| formula | space group | functional | remark | formation energy from the elements [eV/atom] |
|---|---|---|---|---|
| orthorhombic Zr2VGaN | Cmc21 | PET-OMat-S (machine-learned potential) | - | -0.9 |
| Al3PAsSb | C2221 | BEEF-vdW | - | -0.4 |
| Zr3TiPd2 | Amm2 | PET-OMat-S (machine-learned potential) | - | -0.5 |
| monoclinic Cu4SnGeS6 | Cm | PET-OMAD-S (machine-learned potential) | - | -0.4 |
| In2Ga2PAs3 | R3m | DFT (PBEsol) | - | -0.2 |
| tetragonal La2NbVO8 | I-4m2 | DFT (PBEsol) | - | -3.2 |
| CsBaF3 | R3c | DFT-LDA | doubtful: it includes the strain energy of another functional's geometry | -3.5 |
| trigonal InYAl4 | P-3m1 | SCAN | - | -0.3 |
| cubic CuPd2Sn | Fm-3m | HSE06 hybrid DFT | - | -0.6 |
| Ag3CuPd2Sn2 | Amm2 | rev-vdW-DF2 | doubtful: it includes the strain energy of another functional's geometry | -0.2 |
| tetragonal AgAlS2 | P42/m | DFT (PBEsol) | - | -0.7 |
| rhombohedral RuCuAl4 | R-3m | PET-MAD-S 1.6 (machine-learned potential) | - | -0.3 |
| cubic AgCr4NiSe8 | F-43m | OFR2 | doubtful: it includes the strain energy of another functional's geometry | -0.5 |
| trigonal Y3AsS2 | P-3m1 | r2SCAN+SOC | - | -2.2 |
| trigonal Li3HF2 | P-3m1 | DFT-LDA | - | -2.3 |
| orthorhombic MgZnSiO4 | Cmc21 | DFT (PBEsol) | - | -2.3 |
| monoclinic Zr2As2O | C2/m | AM05 | - | -1.6 |
| ErAlO3 | R-3c | SevenNet-0 (machine-learned potential) | - | -3.3 |
| rhombohedral Sn3SiGe4 | R3m | DFT (PBEsol) | - | 0.1 |
| monoclinic MgZnZrTiN4 | P2/m | PET-MAD-S 1.6 (machine-learned potential) | - | -1.3 |
| 2H-NbSe2 | - | BEEF-vdW | - | -0.8 |
| tetragonal ZrTiCu | P4/nmm | r2SCAN meta-GGA | - | -0.1 |
| monoclinic SnGe3Se4 | Pm | rVV10 | - | -0.3 |
| orthorhombic In4AlP4As | Imm2 | PBEsol+D3(BJ) | doubtful: it includes the strain energy of another functional's geometry | -0.2 |